First-principles data

We ran MACE-MPA-0 (machine-learned potential) on hexagonal La2LuScO6 [#187] and found that its bulk modulus K is 102 GPa.

When rhombohedral Mg2Zn3S2Se3 [#160] is calculated with PET-OMAD-S (machine-learned potential), the bulk modulus K is 59 GPa.

We ran PET-OMat-S (machine-learned potential) on cubic YAuAgAl [#216] and found that its bulk modulus K is 92 GPa.

We ran PET-OMat-S (machine-learned potential) on rhombohedral Sr2PCl [#166] and found that its bulk modulus K is 30 GPa.